Within PBEsol, the neutral H vacancy in γ-MgH2 (Pbcn, #60) (24 atoms per supercell) is found to have a computed widest DOS gap near the Fermi level EF of 2.158 eV and a computed gap between the highest occupied and lowest unoccupied levels of 0.000 eV.
ordered CdS0.6Se0.4 (Cm, #8) was studied in PET-MAD-S 1.6 (machine-learned potential), where its volume per atom equals 27 Å³ per atom.
ordered CdS0.5Se0.5 (R-3m, #166) was studied in optB86b-vdW, where its computed VBM–CBM gap equals 0.0 eV.
Within PBEsol, a Se-for-Sb substitution in ordered Ga0.5Al0.5Sb (P-4m2, #115) (sublattice concentration 1/16) is found to have a computed widest DOS gap near the Fermi level EF of 0.280 eV and a computed gap between the highest occupied and lowest unoccupied levels of 0.000 eV.
A (001)-cut slab of TiSi (thickness ≈ 10 Å) was studied in LDA, where its density of states within about 0.2 eV of the Fermi energy equals 0.831 states/eV per atom.
Within PBE, a neutral Ga vacancy in Cu2ScGaO4 (P-3m1) (32-atom cell) is found to have an average nearest-neighbor outward relaxation at the defect site of 0.191 angstrom and a largest host-atom relaxation distance of 0.213 angstrom.
Within WC, a nanosheet of ordered GeS0.5Se0.5 (P21/m, #11) (number of layers: 3) is found to have a conduction band minimum below the vacuum level of 3.7 eV.
Within LDA, ordered Hf0.5Zr0.5Si0.5Ge0.5O4 (I-4m2, #119) is found to have a CBM effective mass of 1.32 m₀.